Computed values

- MgPt5As in P4/mmm, Cd substituting for Mg, 1 in 4: r²SCAN unit-cell parameter a 3.961 Å, length of lattice vector c 7.150 Å, mean dopant–neighbour distance over the 12 closest atoms 2.840 Å, atomic volume change ΔΩ/Ω0 0.902 %
- ZrMoN2 in Pnma, (010) surface, 4.5 Å film: HSE06 (remark: doubtful: it includes the strain energy of another functional's geometry) specific surface energy 2.47 J/m²
- Zr2V3Ir in P63/mmc, (10-10) surface, 4.4 Å film: r²SCAN mean nearest-neighbor separation 2.503 Å, z_max − z_min of the slab's atomic positions 2.819 Å, min. internuclear distance 2.299 Å
- Ti4NiAl7 in Immm, (0 0 1) surface, 6.0 Å slab: MACE-MPA-0 (machine-learned potential) specific surface energy 1.76 J/m²
- AuAg8 in I4/mmm, (1 1 0) surface, 18.2 Å slab: HSE06 calculated VBM–CBM gap 0.00 eV
- In3Ga3SSe5, Zn substituting for Ga (ZnGa) (next to 1 In, 2 S and 1 Se) in a sheet, 1 in every 9 substituted: r²SCAN+rVV10 (remark: doubtful: it includes the strain energy of another functional's geometry) energy of substitution 0.77 eV
- La2Pt4AlGe3 in P-4m2: HSE06 mean density of states in a window of roughly ±0.4 eV centred on EF 0.434 states/eV per atom
- Be2CdZn2Se5 in R3m: r²SCAN0+SOC calculated widest DOS gap near the Fermi level EF 3.269 eV, calculated E_gap (HOMO-LUMO) 3.269 eV